First-principles data

gaseous Mo(CNMe), name: (methyl isocyanide)molybdenum | G0W0@ωB97X-D3(BJ)//ωB97X-D3(BJ) (remark: not checked against measurements; a ground state's spin is unsure) | binding energy of occupied level 13 (counted from the highest, with levels of like energy grouped) 27.9 eV
gaseous Ti(OtBu)3, name: tris(tert-butoxo)titanium | G0W0@ωB97X-D3(BJ)//ωB97X-D3(BJ) (remark: not checked against measurements) | binding energy of occupied level 13 (counted from the highest, with levels of like energy grouped) 18.1 eV | binding energy of occupied level 14 (counted from the highest, with levels of like energy grouped) 18.4 eV | binding energy of occupied level 15 (counted from the highest, with levels of like energy grouped) 22.3 eV | binding energy of occupied level 16 (counted from the highest, with levels of like energy grouped) 24.5 eV | binding energy of occupied level 17 (counted from the highest, with levels of like energy grouped) 29.7 eV
gaseous Mo(PhEt)(CO)2, name: dicarbonyl(ethylbenzene)molybdenum | G0W0@ωB97X-D3(BJ)//ωB97X-D3(BJ) (remark: not checked against measurements) | binding energy of occupied level 13 (counted from the highest, with levels of like energy grouped) 15.3 eV | binding energy of occupied level 14 (counted from the highest, with levels of like energy grouped) 16.1 eV | binding energy of occupied level 15 (counted from the highest, with levels of like energy grouped) 17.6 eV | binding energy of occupied level 16 (counted from the highest, with levels of like energy grouped) 17.6 eV | binding energy of occupied level 17 (counted from the highest, with levels of like energy grouped) 19.4 eV | binding energy of occupied level 18 (counted from the highest, with levels of like energy grouped) 20.2 eV
gaseous TaEtCl2, name: dichloro(ethyl)tantalum | G0W0@ωB97X-D3(BJ)//ωB97X-D3(BJ) (remark: not checked against measurements; a ground state's spin is unsure) | binding energy of occupied level 13 (counted from the highest, with levels of like energy grouped) 20.2 eV | binding energy of occupied level 14 (counted from the highest, with levels of like energy grouped) 24.0 eV | binding energy of occupied level 15 (counted from the highest, with levels of like energy grouped) 24.8 eV
gaseous ZrCl3(NMe2), name: trichloro(dimethylamido)zirconium | G0W0@ωB97X-D3(BJ)//ωB97X-D3(BJ) (remark: not checked against measurements) | binding energy of occupied level 13 (counted from the highest, with levels of like energy grouped) 16.3 eV | binding energy of occupied level 14 (counted from the highest, with levels of like energy grouped) 16.6 eV | binding energy of occupied level 15 (counted from the highest, with levels of like energy grouped) 20.7 eV | binding energy of occupied level 16 (counted from the highest, with levels of like energy grouped) 23.8 eV | binding energy of occupied level 17 (counted from the highest, with levels of like energy grouped) 24.2 eV | binding energy of occupied level 18 (counted from the highest, with levels of like energy grouped) 28.0 eV
gaseous WOCl4(NHMe2), name: tetrachloro(dimethylamine)oxotungsten | G0W0@ωB97X-D3(BJ)//ωB97X-D3(BJ) (remark: not checked against measurements) | binding energy of occupied level 13 (counted from the highest, with levels of like energy grouped) 14.8 eV | binding energy of occupied level 14 (counted from the highest, with levels of like energy grouped) 14.9 eV | binding energy of occupied level 15 (counted from the highest, with levels of like energy grouped) 16.1 eV | binding energy of occupied level 16 (counted from the highest, with levels of like energy grouped) 16.9 eV | binding energy of occupied level 17 (counted from the highest, with levels of like energy grouped) 17.9 eV | binding energy of occupied level 18 (counted from the highest, with levels of like energy grouped) 22.1 eV
gaseous FeF(CO)2, name: dicarbonylfluoroiron | G0W0@ωB97X-D3(BJ)//ωB97X-D3(BJ) (remark: not checked against measurements; a ground state's spin is unsure) | binding energy of occupied level 13 (counted from the highest, with levels of like energy grouped) 15.6 eV | binding energy of occupied level 14 (counted from the highest, with levels of like energy grouped) 16.0 eV | binding energy of occupied level 15 (counted from the highest, with levels of like energy grouped) 16.6 eV | binding energy of occupied level 16 (counted from the highest, with levels of like energy grouped) 16.8 eV | binding energy of occupied level 17 (counted from the highest, with levels of like energy grouped) 19.9 eV | binding energy of occupied level 18 (counted from the highest, with levels of like energy grouped) 33.5 eV
gaseous Ti(CH2tBu)Cl3, name: trichloro(neopentyl)titanium | G0W0@ωB97X-D3(BJ)//ωB97X-D3(BJ) (remark: not checked against measurements) | binding energy of occupied level 13 (counted from the highest, with levels of like energy grouped) 15.9 eV | binding energy of occupied level 14 (counted from the highest, with levels of like energy grouped) 18.2 eV | binding energy of occupied level 15 (counted from the highest, with levels of like energy grouped) 22.3 eV | binding energy of occupied level 16 (counted from the highest, with levels of like energy grouped) 22.5 eV | binding energy of occupied level 17 (counted from the highest, with levels of like energy grouped) 24.5 eV | binding energy of occupied level 18 (counted from the highest, with levels of like energy grouped) 26.1 eV
gaseous RhMe(CO)3, name: tricarbonyl(methyl)rhodium | G0W0@ωB97X-D3(BJ)//ωB97X-D3(BJ) (remark: not checked against measurements) | binding energy of occupied level 13 (counted from the highest, with levels of like energy grouped) 19.7 eV | binding energy of occupied level 14 (counted from the highest, with levels of like energy grouped) 21.5 eV | binding energy of occupied level 15 (counted from the highest, with levels of like energy grouped) 35.4 eV
gaseous Hf(NEt2), name: (diethylamido)hafnium | G0W0@ωB97X-D3(BJ)//ωB97X-D3(BJ) (remark: not checked against measurements) | binding energy of occupied level 13 (counted from the highest, with levels of like energy grouped) 18.8 eV | binding energy of occupied level 14 (counted from the highest, with levels of like energy grouped) 21.0 eV | binding energy of occupied level 15 (counted from the highest, with levels of like energy grouped) 22.9 eV | binding energy of occupied level 16 (counted from the highest, with levels of like energy grouped) 24.4 eV | binding energy of occupied level 17 (counted from the highest, with levels of like energy grouped) 27.3 eV | binding energy of occupied level 18 (counted from the highest, with levels of like energy grouped) 39.5 eV
gaseous c-C5HF7, name: 1,3,3,4,4,5,5-heptafluorocyclopentene | G0W0@ωB97X-D3(BJ)//ωB97X-D3(BJ) | binding energy of occupied level 13 (counted from the highest, with levels of like energy grouped) 19.1 eV | binding energy of occupied level 14 (counted from the highest, with levels of like energy grouped) 19.3 eV | binding energy of occupied level 15 (counted from the highest, with levels of like energy grouped) 19.7 eV | binding energy of occupied level 16 (counted from the highest, with levels of like energy grouped) 19.9 eV
gaseous ScCl3(OMe2), name: trichloro(dimethyl ether)scandium | G0W0@ωB97X-D3(BJ)//ωB97X-D3(BJ) (remark: not checked against measurements) | binding energy of occupied level 13 (counted from the highest, with levels of like energy grouped) 23.7 eV | binding energy of occupied level 14 (counted from the highest, with levels of like energy grouped) 23.8 eV | binding energy of occupied level 15 (counted from the highest, with levels of like energy grouped) 25.2 eV | binding energy of occupied level 16 (counted from the highest, with levels of like energy grouped) 34.1 eV | binding energy of occupied level 17 (counted from the highest, with levels of like energy grouped) 39.7 eV
gaseous VO(OiPr)2, name: diisopropoxooxovanadium | G0W0@ωB97X-D3(BJ)//ωB97X-D3(BJ) (remark: not checked against measurements) | binding energy of occupied level 13 (counted from the highest, with levels of like energy grouped) 13.9 eV | binding energy of occupied level 14 (counted from the highest, with levels of like energy grouped) 14.0 eV | binding energy of occupied level 15 (counted from the highest, with levels of like energy grouped) 15.0 eV | binding energy of occupied level 16 (counted from the highest, with levels of like energy grouped) 15.7 eV | binding energy of occupied level 17 (counted from the highest, with levels of like energy grouped) 15.7 eV | binding energy of occupied level 18 (counted from the highest, with levels of like energy grouped) 16.4 eV
gaseous Co(CO)2(NO)(PMe3), name: dicarbonyl(nitrosyl)(trimethylphosphine)cobalt | G0W0@ωB97X-D3(BJ)//ωB97X-D3(BJ) (remark: not checked against measurements; spin-contaminated) | binding energy of occupied level 13 (counted from the highest, with levels of like energy grouped) 14.5 eV | binding energy of occupied level 14 (counted from the highest, with levels of like energy grouped) 14.6 eV | binding energy of occupied level 15 (counted from the highest, with levels of like energy grouped) 14.7 eV | binding energy of occupied level 16 (counted from the highest, with levels of like energy grouped) 14.7 eV | binding energy of occupied level 17 (counted from the highest, with levels of like energy grouped) 15.3 eV | binding energy of occupied level 18 (counted from the highest, with levels of like energy grouped) 15.3 eV
gaseous TiCp2Cl, name: chlorobis(cyclopentadienyl)titanium | G0W0@ωB97X-D3(BJ)//ωB97X-D3(BJ) (remark: not checked against measurements) | binding energy of occupied level 13 (counted from the highest, with levels of like energy grouped) 17.8 eV | binding energy of occupied level 14 (counted from the highest, with levels of like energy grouped) 18.2 eV | binding energy of occupied level 15 (counted from the highest, with levels of like energy grouped) 22.7 eV | binding energy of occupied level 16 (counted from the highest, with levels of like energy grouped) 22.8 eV | binding energy of occupied level 17 (counted from the highest, with levels of like energy grouped) 27.2 eV
gaseous Ge(SH)3, name: tris(sulfanyl)germanium | G0W0@ωB97X-D3(BJ)//ωB97X-D3(BJ) (remark: not checked against measurements) | binding energy of occupied level 13 (counted from the highest, with levels of like energy grouped) 22.5 eV | binding energy of occupied level 14 (counted from the highest, with levels of like energy grouped) 23.4 eV